Calculations on AlB2-type BaGa2 with optB88-vdW yield a DOS within ~0.2 eV of E_F of 0.655 states/eV per atom and an average v_F of 2.866 10⁵ m/s.
Calculations on Al3As5Sb2 (I-4m2) (at a pressure of 3 GPa) with DFT (r2SCAN) yield a DOS within ~0.2 eV of E_F of 0.153 states/eV per atom.
With WC, we obtain for intermetallic NbTiMo2 (Imm2) (fixed NbWMo2 cell) a DOS within ~0.2 eV of E_F of 0.916 states/eV per atom and an average v_F of 4.091 10⁵ m/s.
With AM05, we obtain for CdN2Si (R-3m) a DOS within ~0.2 eV of E_F of 0.208 states/eV per atom and an average v_F of 2.475 10⁵ m/s.